DFT results

DFT-PBEsol run on Fe2Co3PtNi2 (Cmmm) (remark: doubtful) finished: MCA energy (positive for easy-axis anisotropy) = 0.079 meV atom⁻¹, K_u = 1.128 MJ/m³
DFT (r2SCAN) run on cubic intermetallic WLi6 (Fm-3m, #225) (remark: doubtful: a missing or small moment may come from starting with too little spin, or none) finished: electronic density of states near the Fermi level (within about 0.2 eV) = 1.438 states/eV per atom, VRH shear modulus G = 11.11 GPa, Young's modulus E in the Hill approximation = 28.54 GPa, elastic modulus C11 = 32.33 GPa, elastic modulus C12 = 16.97 GPa, elastic modulus C44 = 14.23 GPa
hybrid DFT (HSE06) run on rhombohedral Mn2MoN (manganese molybdenum nitride) (R3m, #160), -1% biaxial strain in the (11-20) plane finished: electronic density of states near the Fermi level (within about 0.2 eV) = 0.415 states/eV per atom, spin polarization near E_F = 0.95 %, largest local magnetic moment (spin contribution) = 2.959 μB
r²SCAN+rVV10 run on PtHfMoS6 (P3m1) finished: electronic density of states near the Fermi level (within about 0.2 eV) = 0.165 states/eV per atom
DFT (r2SCAN) run on monoclinic AlAsS2 (P2/c, #13) finished: shortest As nearest-neighbour distance = 2.527 Å, largest As–ligand distance in the first coordination shell = 2.527 Å
DFT (r2SCAN) run on tetragonal intermetallic Ta3Pb (I-42m, #121) finished: θ_D^el = 214.8 K
DFT-PBEsol run on WIrO4 (Cmmm) finished: volume = 11.0 Å³/atom
DFT (r2SCAN) run on InGa2AlP2N2 (P2), +2% uniaxial strain along [010], other dimensions held finished: electronic density of states near the Fermi level (within about 0.2 eV) = 0.058 states/eV per atom, total energy per atom referenced to zero strain = 3.200 meV atom⁻¹, σ (uniaxial, tension positive) = 3.155 GPa
rVV10 run on monoclinic C4H2N2O4 (P21/c, #14) (remark: without LO-TO splitting) finished: highest-frequency Γ mode without LO–TO splitting = 3178 cm-1
DFT (r2SCAN) run on CaIn2SiO6 (Cc), at 8 GPa finished: m_e* = 0.37 mₑ
LDA (VWN) run on tetragonal intermetallic CrPt12Zn3 (P4/mmm, #123) finished: electronic density of states near the Fermi level (within about 0.4 eV) = 0.849 states/eV per atom, spin polarization near E_F = 16.96 %, largest local magnetic moment (spin contribution) = 2.205 μB
DFT (r2SCAN) run on cubic Na2LiNiH6 (sodium lithium nickel hydride) (Fm-3m, #225) finished: electronic density of states near the Fermi level (within about 0.2 eV) = 0.247 states/eV per atom
DFT-PBEsol run on tetragonal intermetallic Fe5Co3PtNi (P4mm, #99) (remark: doubtful) finished: electronic density of states near the Fermi level (within about 0.2 eV) = 0.870 states/eV per atom, spin polarization near E_F = -61.46 %
PET-OMat-S (machine-learned potential) run on orthorhombic Co3Si (cobalt silicide) (Cmcm, #63) finished: VRH shear modulus G = 103.0 GPa, Young's modulus E in the Hill approximation = 265.3 GPa, Poisson's ratio (Voigt–Reuss–Hill average) = 0.287, polycrystalline longitudinal sound velocity = 6.594 km s⁻¹, S-wave velocity of the polycrystalline material = 3.603 km s⁻¹, θ_D^el = 542.6 K
DFT (r2SCAN) run on cubic intermetallic TiIr2Al (Fm-3m, #225) finished: volume = 14.3 Å³/atom
hybrid DFT (HSE06) run on MgSnN2 (R-3m) finished: lowest q = 0 optical phonon frequency ν_opt (minus sign if imaginary) = 192.2 cm-1
HISS run on CoC4N2H4Br2 (Cmmm), on the lattice of CoC4N2H4Cl2 finished: magnetic moment = 0.08 Bohr magnetons per atom
hybrid DFT (HSE06) run on MgWN2 (P63/mmc) finished: theoretical min. direct gap = 2.461 eV, reciprocal of the direction-averaged inverse hole effective mass = 0.359 mₑ
optPBE-vdW run on hexagonal AuInO2 (gold indium oxide) (P63/mmc, #194), on the lattice of AuBiO2 finished: electronic density of states near the Fermi level (within about 0.2 eV) = 0.384 states/eV per atom
GFN1-xTB (tight binding) run on tetragonal intermetallic TaPd8 (I4/mmm, #139) finished: elastic modulus C44 = 58.99 GPa, Poisson's ratio (Voigt–Reuss–Hill average) = 0.372, polycrystalline longitudinal sound velocity = 4.241 km s⁻¹, S-wave velocity of the polycrystalline material = 1.914 km s⁻¹, θ_D^el = 259.8 K
RPA@r²SCAN run on orthorhombic Ti3Ni3GeSi2 (Imm2, #44) finished: formation enthalpy = -0.70 eV per atom
r²SCAN-L run on hexagonal intermetallic Lu6PtIn2 (P-62m, #189) (remark: doubtful: it includes the strain energy of another functional's geometry) finished: formation enthalpy = -0.54 eV per atom
GFN1-xTB (tight binding) run on hexagonal TaW3Se8 (tantalum tungsten selenide) (P-6m2, #187), -0.8% biaxial strain in the (0001) plane finished: volume = 18.5 Å³/atom
evGW@r²SCAN run on KNbO3 (P4mm), +3.6% shear strain between [110] and [001] finished: theoretical min. direct gap = 5.166 eV